Simulation summary

GGA-PBEsol predicts that diffusion of chlorine along the Σ3 (111)[1-10] symmetrical tilt grain boundary in face-centered cubic rhodium (remark: the same calculation in r2SCAN missed its lab check) has a segregation energy from its most stable site in bulk Rh (negative if bound) of -0.10 eV.